H-passivated Si(111) (one H per top-layer Si) after substitution of Cl for H at 5.2 nm⁻², recoil ejection of SiCl from the surface, single trajectory, recoil energy 8.998 eV, whole SiCl group kicked along the outward surface normal, 3 Si–Si bonds to the surface, group's Si atom 2.07 Å below the topmost atom, 1.15 nm² cell, 0 K by r²SCAN molecular dynamics → out-of-plane translational kinetic energy of the SiCl group at time 129.84 fs 0.73 eV